Computed values

[DD-PBE0 on HSE06 geometries] argutite (germania), Ge vacancy, charge -1, spin 1/2, about Cs symmetry, nucleus: Ge with 6 O at 1.85 to 1.93 Å, 2.7 Å from the atom with the most spin (remark: the state is in doubt): quadrupole coupling eQVzz/h of ⁷³Ge = 12.5 MHz, net spin on the atom (in its Voronoi cell) = -0.001 electrons
[hybrid DFT (HSE06)] alpha-quartz SiO2 (space group P3221), Ge on Si's site next to a vacancy of O, charge +1, spin 1/2, about C1 symmetry, nucleus: Ge with 3 O at 1.75 Å, part of the defect and with the most spin (remark: this charge is never the stable one): quadrupole coupling eQVzz/h of ⁷³Ge = 14.8 MHz, field-gradient asymmetry η = 0.64, net spin on the atom (in its Voronoi cell) = 0.645 electrons, net s spin on the atom (in its PAW sphere) = 0.187 electrons, net p spin on the atom (in its PAW sphere) = 0.197 electrons, net d spin on the atom (in its PAW sphere) = 0.009 electrons
[PBEsol on HSE06 geometries] wurtzite gallium(III) nitride (space group P6_3mc), Ge-on-N substitution, charge +2, spin 3/2, about C3v symmetry, nucleus: Ge with 4 Ga at 2.39 to 2.41 Å, part of the defect and with the most spin: quadrupole coupling eQVzz/h of ⁷³Ge = -0.09 MHz, net spin on the atom (in its Voronoi cell) = 1.131 electrons
[PBEsol on HSE06 geometries] HfSiO4 (space group I41/amd), Ge on Hf's site, charge -1, spin 1/2, about C2v symmetry, nucleus: Ge with 6 O at 2.07 to 2.20 Å, part of the defect and with the most spin (remark: this charge is never the stable one; the sign means little, as η is near 1): quadrupole coupling eQVzz/h of ⁷³Ge = -4.57 MHz
[hybrid DFT (HSE06)] wurtzite aluminum nitride (space group P6_3mc), Ge-on-Al substitution, charge 0, spin 1/2, about Cs symmetry, nucleus: Ge with 4 N at 1.97 to 2.00 Å, part of the defect and with the most spin (remark: this charge is never the stable one): quadrupole coupling eQVzz/h of ⁷³Ge = 17.5 MHz, field-gradient asymmetry η = 0.58, net spin on the atom (in its Voronoi cell) = 0.274 electrons, net s spin on the atom (in its PAW sphere) = 0.154 electrons, net p spin on the atom (in its PAW sphere) = 0.033 electrons, net d spin on the atom (in its PAW sphere) = 0.011 electrons